{"formula": "Y2Nb2C3", "sg": "C2/m", "xc": "HISS+SOC", "DOS near EF (about ±0.2 eV) [states/eV per atom]": 0.290}